- γ-Si3N4 (Fd-3m, no. 227), -1.2% biaxial strain in the (001) plane: GFN1-xTB (tight binding) hole effective mass (harmonic mean over directions) 0.872 m_0, E_strain 4.311 meV per atom, avg. in-plane stress (+ = tension) -6.520 GPa
- orthorhombic Re2NiSn (Ama2, no. 40): PBE formation energy from the elements 0.29 eV atom⁻¹
- orthorhombic Nb2WMo (Pmm2, no. 25), at 12 GPa: PBE D(E) averaged from about 0.2 eV below to about 0.2 eV above EF 0.570 states/eV per atom
- NbW3S8 (Cmcm): PBE+D3(BJ) formation energy from the elements -1.01 eV atom⁻¹